Simulation summary

| compound | symmetry | system | method | remark | result |
|---|---|---|---|---|---|
| rock-salt MgO | - | vacancy–N defect pair (V_O–N_O), charge +2, spin 1/2, about C2 symmetry, nucleus: Mg with 5 O at 2.03 to 2.11 Å and 1 N at 2.19 Å, 2.19 Å from the atom with the most spin, mean of 2 alike | DD-PBE0 on HSE06 geometries | the isotropic part lacks core polarization | ²⁵Mg isotropic hyperfine coupling constant -4.96 MHz; ²⁵Mg axial hyperfine parameter b (A∥ = a + 2b) -1.94 MHz |
| gas-phase silylation reaction Ta(CH3O)5 + Si2H6 → Ta(CH3O)4(SiH3) + SiH3OCH3 | - | - | PBE0-D3(BJ)//ωB97X-D3(BJ) | not checked against measurements | enthalpic barrier at 298 K from infinitely separated reactants along the singlet reaction path 73.7 kJ mol⁻¹ |
| rhombohedral LaAlO3 | R-3c | Sb on Al's site, net spin 1 μB at charge +1 and 0 μB at charge 0 | DD-r²SCAN | one charge is never the lowest (negative U); such values missed their lab check | 0 K emission peak width (FWHM) for capture of a VBM hole by the 0 charge state 0.57 eV |
| pristine (110) face of NiAl | - | ordered monolayer of the sulfonic acid C12H26O3S (R-SO3H → RSO3* + ½ H2, R = dodecyl), areal density 4.33 nm⁻², 1-molecule supercell | r²SCAN+rVV10 on rev-vdW-DF2 geometries | not checked against measurements | SAM formation energy per molecule vs the unfunctionalized surface and gas-phase precursor (negative if exothermic) -2.78 eV; work function of the unfunctionalized surface 4.90 eV |
| single Mg adatom on diamond(111):H with every top C atom bearing one H | - | - | rev-vdW-DF2 | the same calculation in r2SCAN+rVV10 missed its lab check on metal adatoms | adsorption energy relative to the free atom (negative = bound) -0.145 eV |
| SiH3N(CH3)2* → SiH2N(CH3)2* + H* step on Si-terminated CoSi2(111) at a CH2CHCH2 precoverage of 6.3 nm⁻² | - | 1.12 nm² of surface per periodic cell | harmonic transition-state theory on RPBE//rev-vdW-DF2 | the surface itself rearranges; the search may have missed a lower arrangement of the layer; no saddle, and the path may rise further; may be too fast, as any rise to the separated fragments isn't counted | log10 of the reactive sticking probability at 300 °C, assuming no blocking by the layer -30.8 |
| TaN | P-62m | B migration by the interstitial mechanism, at rest B takes a site of N and pushes that atom out, at the highest saddle for diffusion along [001], B next to 1 N, host N displaced off the lattice sites | r2SCAN | - | closest B-N contact 1.32 Å; distance from B to the nearest ideal N lattice site (vacant) 0.67 Å; jump length of B 2.35 Å |
| gaseous MoO2FCl | - | name: chlorofluorodioxomolybdenum | G0W0@ωB97X-D3(BJ)//ωB97X-D3(BJ) | not checked against measurements | binding energy of occupied level 13 counted down from the HOMO, degenerate levels counted once 29.3 eV; binding energy of occupied level 14 counted down from the HOMO, degenerate levels counted once 36.8 eV |
| Si-N bond-breaking reaction in wet etching of silicon nitride by aqueous F⁻ (cluster model SiF3-NHSi(OH)3) | - | 3 extra explicit H2O, [etchant] = 1 M, associative pathway | PBE0-D3(BJ)/SMD//B3LYP-D4 | this method missed its lab check; the change with temperature is unreliable; ωB97M-V's Si-N barriers are far below those from measured etch rates | per-bond log10 TST rate (rate in s⁻¹) for 1 M etchant at T = 80 °C 6.0 |
| displacement of H2O from [Co(C2H3N3)(H2O)5]³⁺ by C2H3N3 to form [Co(C2H3N3)2(H2O)4]³⁺ in aqueous solution | - | ligand, in any protonation state: 1,2,4-triazole | PBE0-D3(BJ)/SMD//B3LYP-D4 with no outer waters | the same calculation in ωB97M-V/SMD missed its lab check; the method's mean absolute error on like measurements is 10.0 log units | log10 of the stability constant at 25 °C 8.8 |
| NH2/NH-terminated β-Si3N4(0001) with 6.0 NH2 nm⁻² and 6.0 NH nm⁻² | - | C atom (in a molecule with no bond to the surface; bonded to 3 H and C; one of 4 alike) of intact adsorbed SiH2(NEt2)2, adsorbed at an areal density of 0.67/nm² | r²SCAN+rVV10 | - | interatomic distance between bonded C and H atoms 1.09 Å; C–C bond length 1.52 Å; height above the topmost non-hydrogen atom of the adsorbate-free surface 2.8 Å |
| atomic P on the TiN(100) surface | - | 1.4 P/nm², most stable site | rev-vdW-DF2 | - | P vib. freq. (fixed host, min. of 3 modes) 122 cm⁻¹; frequency ν of the second stiffest of the three localized P modes with the host held fixed 123 cm⁻¹; largest of the three phosphorus vibration frequencies in the rigid-lattice approximation 421 cm⁻¹ |